LiPb(10-11) covered by ZrPtGe(100) / r2SCAN+rVV10 / work of separation: 2.49 J/m² / shortest distance across: 2.87 Å / contact potential: -0.44 eV
AlInN2(010) [wurtzite (10-10)] covered by Mo2C(010) / r2SCAN+rVV10 (remark: this method failed a lab check: work of separation) / work of separation: 3.15 J/m²
PdCoO2(0001) covered by cubic La(111) / r2SCAN+rVV10 / work of separation: 5.48 J/m² / shortest distance across: 2.25 Å / contact potential: -4.51 eV
As2Se3(010) covered by Hf2S(0001) / r2SCAN+rVV10 (remark: this method failed a lab check: work of separation) / work of separation: 3.32 J/m²
Co(0001) bonded to CeO2(111) / r2SCAN+rVV10 (remark: this method failed a lab check: a work of adhesion's change between two substrates) / work of separation: 1.86 J/m² / work of adhesion (at most twice the metal's surface energy): 1.86 J/m² / contact angle: 106 degrees
R-3m Y2C(0001) on R-3m SrCN2(01-12) / r2SCAN+rVV10 (remark: this method failed a lab check: work of separation) / work of separation: 0.87 J/m²
Ta5Si3(110) covered by TiSi2(010) (Fddd) / r2SCAN+rVV10 / work of separation: 3.85 J/m² / shortest distance across: 2.32 Å / contact potential: 0.50 eV
hexagonal MoTe2(0001) covered by GeSb2Te4(0001) / r2SCAN+rVV10 / work of separation: 0.29 J/m² / shortest distance across: 3.80 Å / interface dipole: -0.02 eV
Ar(110) covered by CaTi2O4(001) / r2SCAN+rVV10 (remark: this method failed a lab check: work of separation) / work of separation: 0.16 J/m²
Ca4Sb2O(001) covered by ZrPtGe(001) / r2SCAN+rVV10 (remark: this method failed a lab check: work of separation) / work of separation: 1.47 J/m²
TaSi2(10-11) covered by V3Sn(100) / r2SCAN+rVV10 / work of separation: 4.01 J/m² / shortest distance across: 2.38 Å / contact potential: -0.94 eV
AlGaAs2(112) [zincblende (110)] covered by AlInP2(100) [zincblende (110)], lattice match 4 / r2SCAN+rVV10 / work of separation: 2.05 J/m² / shortest distance across: 2.36 Å / interface dipole: 0.05 eV
Ba2OTe(001) covered by VNi3(001) / r2SCAN+rVV10 (remark: this method failed a lab check: work of separation) / work of separation: 1.19 J/m²
P2/c YTaO4(001) on R-3m Sr3V2O8(01-12) / r2SCAN+rVV10 / work of separation: 1.14 J/m² / shortest distance across: 2.22 Å / interface dipole: 1.11 eV
tetragonal YSi2(001) covered by NdSe(100) / r2SCAN+rVV10 / work of separation: 1.39 J/m² / shortest distance across: 2.83 Å / contact potential: -1.91 eV
Cu2CdSiS4(010) covered by BeSe(111)A / r2SCAN+rVV10 / work of separation: 0.62 J/m² / shortest distance across: 2.17 Å / interface dipole: 0.18 eV
In(101) bonded to ε-TaN-type TaN(10−11) / r2SCAN+rVV10 / work of separation: 1.67 J/m² / work of adhesion (at most twice the metal's surface energy): 1.03 J/m² / contact angle: 0 degrees / spacing: 1.84 Å
Cmcm CaTi2O4(001) on P2/c MgWO4(010) / r2SCAN+rVV10 (remark: this method failed a lab check: work of separation) / work of separation: 1.62 J/m²
Rb2PtS2(001) covered by ScAlN2(010) [wurtzite (10-10)] / r2SCAN+rVV10 / work of separation: 0.57 J/m² / shortest distance across: 2.83 Å / interface dipole: 1.77 eV
Cmmm Nb5B6(010) on P-31m Li2ZrF6(10-11) / r2SCAN+rVV10 (remark: this method failed a lab check: work of separation) / work of separation: 1.17 J/m²
WN(10-10) covered by RhTe(10-10) / r2SCAN+rVV10 / work of separation: 0.45 J/m² / shortest distance across: 3.14 Å / contact potential: -0.32 eV
P63/mmc PtSn(10-10) on F-43m ZnS(100) / r2SCAN+rVV10 (remark: this method failed a lab check: work of separation) / work of separation: 1.13 J/m²
NiTe2(0001) covered by AuSn4(001) / r2SCAN+rVV10 / work of separation: 0.77 J/m² / shortest distance across: 3.05 Å / contact potential: -0.32 eV
Au(001) on Re-ended ReB2(0001) (rhenium diboride structure) / r2SCAN+rVV10 / work of separation: 3.69 J/m² / work of adhesion (at most twice the metal's surface energy): 2.79 J/m² / contact angle: 0 degrees / spacing: 2.24 Å